formula & space group & theory & bulk modulus [GPa] \\
\hline
DyLu$_3$Hg$_4$ & Im$\bar{3}$m & GGA-PBEsol & 80 \\